DFT results

SiClI3* → SiI3* + Cl* on the Si-terminated C54-TiSi2(111) surface by harmonic transition-state theory on r²SCAN+rVV10//rev-vdW-DF2 (remark: the same calculation in rev-vdW-DF2 missed its lab check on barriers; only an estimate, as no saddle converged) => log10 of the forward rate constant in s⁻¹ at 200 °C 7.3, log10 of the forward rate constant in s⁻¹ at 300 °C 8.1, log10 of the forward rate constant in s⁻¹ at 400 °C 8.8, log10 of the site-normalized backward rate constant in s⁻¹ at unit coverages, 300 °C 0.0, log10 of the reaction probability per gas-surface collision at 300 °C -3.6
Si-Si scission by H2O(l) (Si model cluster: SiH2(OH)-Si(OH)3), +3 explicit H2O, pure H2O, associative by r²SCAN-D4/SMD//B3LYP-D4 (remark: this method missed its lab check) => ΔG‡ at 25 °C (maximum rise in G from the reactants or any prior minimum) 113.6 kJ/mol, lg(k/s⁻¹) per bond from Eyring theory in pure H2O at 25 °C -7.1
a-InGaZnO4 obtained at a quenching rate of 3 K ps⁻¹, Zn atom (neighbours O at 1.88, 1.91, 1.92 and 2.07 Å; nearest metal Zn at 2.89 Å; 2.64 Å from the defect) at an O vacancy (charge +1; the missing O was bonded to 1 In, 1 Ga and 2 Zn; nearest metals In at 1.7 Å, Ga at 2.0 Å, Zn at 2.3 Å, Zn at 2.6 Å and Ga at 3.5 Å) by HSE06 on r²SCAN geometries (remark: not checked against measurements; a learned potential made the glass; the isotropic part lacks core polarization; this form is never the stable one in HSE06) => ⁶⁷Zn Fermi contact coupling constant -6.2 MHz, smallest-magnitude principal value of the ⁶⁷Zn hyperfine tensor -5.3 MHz, intermediate-magnitude ⁶⁷Zn A-tensor principal component -6.0 MHz, ⁶⁷Zn hyperfine coupling A_zz (largest-magnitude principal value) -7.2 MHz
gaseous cyclo[CH2CH2CH2CH2CH2] by PBE0-D3(BJ) => dipole moment μ 0.02 D, energy of the highest occupied molecular orbital (HOMO) -8.69 eV, computed HOMO-LUMO gap 8.54 eV, zero-point energy 370.0 kJ/mol, molar entropy in the standard state at 298 K 285 J/(mol K)
Ru(dmpd) adsorbed on Ru(0001), dmpd: 2,4-dimethylpentadienyl by optB88-vdW//rev-vdW-DF2 (remark: the same calculation in rev-vdW-DF2 missed its lab check) => energy of formation from Ru(s), CH4(g) and H2(g) 5.64 eV
reaction of [Hf(OH)2(H2O)6]²⁺ with C2H8O7P2 in water to give [Hf(C2H6O7P2)(H2O)6]²⁺ and 2 H2O, ligand, in any protonation state: 1-hydroxyethane-1,1-diphosphonate by r²SCAN-D4/SMD//B3LYP-D4 with no outer waters (remark: not checked against measurements, and ωB97M-V/SMD's mean absolute error on binding constants is 8.1 log units) => logarithmic equilibrium constant log K at 25 °C 16.6
amorphous oxide of In and Zn in the atomic ratio 1:1, O atom (bonded to 3 In and 1 Zn; 3.35 Å from the defect) at interstitial H (charge +1; as a hydroxyl; nearest metals In at 2.5 Å, In at 2.6 Å, In at 2.9 Å, In at 3.2 Å and Zn at 3.2 Å) by r2SCAN (remark: such values missed their lab check; a learned potential made the glass; includes a lasting rearrangement of the glass) => ¹⁷O quadrupole coupling constant (C_Q) 1.82 MHz, η_Q 0.65
amorphous oxide with a metal composition of In:Ga:Zn = 1:3:2, O atom (bonded to 2 Ga and 1 Zn; 3.65 Å from the defect) at interstitial H (charge +1; as a hydroxyl; nearest metals Zn at 2.5 Å, In at 2.5 Å, Ga at 2.5 Å, Zn at 2.6 Å and In at 2.7 Å) by HSE06 on r²SCAN geometries (remark: such values missed their lab check; a learned potential made the glass) => ¹⁷O quadrupole coupling constant (C_Q) 5.60 MHz